Computed values

rVV10 gives MoF2Cl2 (P2/c) (under 4.5 GPa) (remark: without LO-TO splitting) a highest Γ-point phonon frequency of 531 cm-1.

SevenNet-l3i5 (machine-learned potential) gives MgZrSe2 (P6_3/mmc) (remark: without LO-TO splitting) a highest Γ-point phonon frequency of 255 cm-1.

DFT (r2SCAN) gives CrCo2Al (Fm-3m) (+2% (001) biaxial strain) (remark: without LO-TO splitting) a highest Γ-point phonon frequency of 363 cm-1.

hybrid DFT (HSE06) gives GaBiSe4 (Cmmm) (remark: doubtful: it relaxed to a cell whose proportions differ from the given one's by over 8%; without LO-TO splitting) a highest Γ-point phonon frequency of 207 cm-1.

DFT (r2SCAN) gives CuRh2Al (Fm-3m) (remark: without LO-TO splitting) a highest Γ-point phonon frequency of 306 cm-1.

MACE-MPA-0 (machine-learned potential) predicts that La2PdCuGe2 (P-6m2) (under 6 GPa) (remark: without LO-TO splitting) has a highest Γ-point phonon frequency of 210 cm-1.

DFT (r2SCAN) gives nickel disilicide (Fm-3m) (under uniaxial strain of +2% in the [110] direction) (remark: without LO-TO splitting) a highest Γ-point phonon frequency of 351 cm-1.

vdW-DF-cx gives AgCl3 (R-3m) (remark: doubtful: it relaxed to a cell whose proportions differ from the given one's by over 8%; without LO-TO splitting) a highest Γ-point phonon frequency of 266 cm-1.

SevenNet-0 (machine-learned potential) predicts that PdPtNi2 (P4/mmm) (remark: without LO-TO splitting) has a highest Γ-point phonon frequency of 224 cm-1.

DFT (PBEsol) gives Ti4ZnInP2 (P-6m2) (remark: without LO-TO splitting) a highest Γ-point phonon frequency of 435 cm-1.

HISS gives Pt7Zn (Fm-3m) (remark: without LO-TO splitting) a highest Γ-point phonon frequency of 213 cm-1.

DFT (LDA) gives BaAg2 (P6/mmm) (remark: without LO-TO splitting) a highest Γ-point phonon frequency of 145 cm-1.